Calculated properties

[rVV10] nickel disulfide (R-3m): unit-cell parameter a = 3.400 Å, mass per unit volume = 3.764 g/cm3, average nearest-neighbor distance ⟨d_NN⟩ = 2.289 Å; vs expt.: NiS2 (Pa-3): density = 4.435 g/cm³ (300 K)
[r²SCAN] Cd6Se5Te (P-3m1): mass per unit volume = 6.940 g/cm3, average nearest-neighbor distance ⟨d_NN⟩ = 2.857 Å, unit-cell parameter a = 4.062 Å, lattice constant c = 20.04 Å, ⟨d_NN⟩ (Cd site, 6-fold coordination) = 2.880 Å